Cu2Au (space group I4/mmm, no. 139), (110) slab, 4.3 Å slab by HISS+SOC (remark: doubtful: it includes the strain energy of another functional's geometry) → surface energy γ 1.1 J m-2
Pt3Fe2 (space group Fdd2, no. 43), (100) slab, 9.2 Å slab by r2SCAN → surface energy γ 1.5 J m-2
PuK2Cl6 (space group C2/m, no. 12), (110) slab, 17.6 Å slab by PBEsol → surface energy γ 0.0 J m-2
FePt5Zn4 (space group P4/mmm), (110) surface, 4.0 Å film by r2SCAN+rVV10 → surface energy γ 2.2 J m-2
LaNi2Al5 (space group Immm), (010) surface, 14.0 Å film by r2SCAN → surface energy γ 1.7 J m-2
Ti4CoGe3 (space group I4/mcm), (101) surface, 11.0 Å film by PBEsol → surface energy γ 2.0 J m-2
RuMoWV (space group F-43m, no. 216), (110) slab, 6.5 Å slab by SevenNet-l3i5 (machine-learned potential) → surface energy γ 2.2 J m-2
CdLiBO3 (space group P-1, no. 2), (110) slab, 4.4 Å slab by HSE06 → surface energy γ 0.8 J m-2
SrCa5Zn4 (space group P4/mmm), (110) surface, 7.8 Å film by PBEsol → surface energy γ 0.6 J m-2
NdN (space group Fm-3m), (110) surface, 3.5 Å film by HSE06 (remark: doubtful: it includes the strain energy of another functional's geometry) → surface energy γ 1.0 J m-2
Zn3NiPt (space group C2/c, no. 15), (001) slab, 4.3 Å slab by HSE12s+SOC (remark: doubtful: it includes the strain energy of another functional's geometry) → surface energy γ 1.2 J m-2
MgYScAl (space group F-43m), (110) surface, 10.0 Å film by r2SCAN+rVV10 (remark: doubtful: it includes the strain energy of another functional's geometry) → surface energy γ 1.4 J m-2
WFe2Al (space group P4/mmm), (110) surface, 12.1 Å film by r2SCAN → surface energy γ 2.7 J m-2
SnCsSb (space group P63mc, no. 186), (11-20) slab, 4.5 Å slab by HSE06 → surface energy γ 0.2 J m-2
CoZr3Si2 (space group Pnma, no. 62), (100) slab, 10.5 Å slab by HSE06 (remark: doubtful: it includes the strain energy of another functional's geometry) → surface energy γ 1.9 J m-2
Nb2RhAu2 (space group Immm), (110) surface, 9.3 Å film by r2SCAN → surface energy γ 1.7 J m-2